Calculated properties

When trigonal Gd17Bi7O36 (space group P3m1) is calculated with r2SCAN, the theoretical density is 8.95 g cm⁻³, the formation energy with respect to competing phases is 72 meV/atom and the cohesive energy E_c is 6.07 eV atom⁻¹. When orthorhombic Fe6Co5Si (space group Imm2) is calculated with r2SCAN, the theoretical density is 8.09 g cm⁻³, the formation energy with respect to competing phases is 17 meV/atom, the cohesive energy E_c is 4.94 eV atom⁻¹ and the D(E_F) is 0.20 per eV per atom. We ran r2SCAN on orthorhombic K40Cu7PO16Se8 (space group Fmm2) and found that its heat of formation is -1.26 eV atom⁻¹. When trigonal MgBe2P2 (space group P-3m1) is calculated with r2SCAN+rVV10, the theoretical density is 2.44 g cm⁻³ and the cohesive energy E_c is 3.92 eV atom⁻¹. When L10 VPt is calculated with r2SCAN, the bulk modulus B_0 is 222 GPa. When monoclinic BaSr3HfSnO7S (space group C2/m) is calculated with r2SCAN, the theoretical density is 6.05 g cm⁻³, the formation energy with respect to competing phases is 22 meV/atom and the cohesive energy E_c is 5.81 eV atom⁻¹. When tetragonal TiCo7Ga16 (space group I4/mmm) is calculated with r2SCAN, the bulk modulus B_0 is 111 GPa. We ran HSE06 on tetragonal K2NaY2(AsO4)3 (space group I41/acd) and found that its calculated minimum direct band gap is 5.51 eV, its calculated E_g^SOC is 5.51 eV, its theoretical density is 4.01 g cm⁻³ and its formation energy with respect to competing phases is 24 meV/atom. We ran r2SCAN on triclinic Ba6Mo5O20(AsO4) (space group P-1) and found that its formation energy with respect to competing phases is 35 meV/atom. When v(Te)× in orthorhombic BiSbTe (space group Pnma) (Te-rich) is calculated with r2SCAN+rVV10, the formation energy E_f is 1.50 eV. We ran the study of doping limits (r2SCAN, against HSE06's band edges) on triclinic BiZrO4 (space group P-1) and found that its CBM energy minus n-type Fermi-level pinning energy is 1.02 eV and its p-type doping limit above the VBM is 1.04 eV. We ran r2SCAN on the triclinic SrCu15ZnGa8Al7Te32 (10-1) surface (space group P1) (remark: may be polar) and found that its specific surface energy is 0.38 J/m^2.